DFT results

## Ga2InN2As (Imm2)
vdW-DF-cx results
DOS near E_F (about ±0.2 eV): 0.160 states/eV per atom

## AlAu2Pd3(010) slab (Cmmm), 12.4-Å-thick slab
HSE06 results
DOS near E_F (about ±0.2 eV): 0.216 states/eV per atom

## ordered Zr0.75Ti0.25N (I4/mmm)
vdW-DF2 results
DOS near E_F (about ±0.2 eV): 0.402 states/eV per atom

## MnSrSi(100) slab (P4/nmm), 5.9-Å-thick slab
HSE06 results
DOS near E_F (about ±0.2 eV): 0.242 states/eV per atom
spin polarisation of the electronic states near the Fermi level: -9.53 %
highest spin magnetic moment among all atomic sites: 3.441 μ_B

## Ta3Ni4 (I4/mmm), (100) surface, 4.7 Å film
PBEsol results
DOS near E_F (about ±0.2 eV): 1.263 states/eV per atom

## TiNi5Cu2 (I4/mmm), (100) surface, 9.0 Å film
r2SCAN+rVV10 results
DOS near E_F (about ±0.2 eV): 0.762 states/eV per atom

## Cu2IrMg4, thin film exposing the (0001) face, around 14 Å in thickness, indices relative to the ordered structure's axes, outermost Mg exchanged for Cd
vdW-DF-cx results
DOS near E_F (about ±0.2 eV): 0.542 states/eV per atom

## NiThSi (I41md)
LDA results
DOS near E_F (about ±0.2 eV): 0.916 states/eV per atom